compound; symmetry; system; theory; remark; eQV_zz/h (⁵¹V) [MHz]
elemental silicon-I; -; interstitial vanadium atom, charge +1, spin 2, about D2d symmetry, nucleus: V with 10 Si at 2.47 to 2.75 Å, part of the defect and with the most spin; PBEsol on HSE06 geometries; "not checked against measurements; the ground state is unsure; not a gapped ground state in this method"; -0.61
InGaZnO4; P2/m; vanadium (V, which isn't a vacancy) on Ga's site, Ga and Zn ordered in rows, charge +1, spin 1/2, about Cs symmetry, nucleus: V with 5 O at 1.71 to 2.12 Å, part of the defect and with the most spin; r2SCAN on HSE06 geometries; not checked against measurements; -7.19